DFT-r2SCAN run on CoAgCu5 (R3m) finished: formation energy = 0.13 eV/atom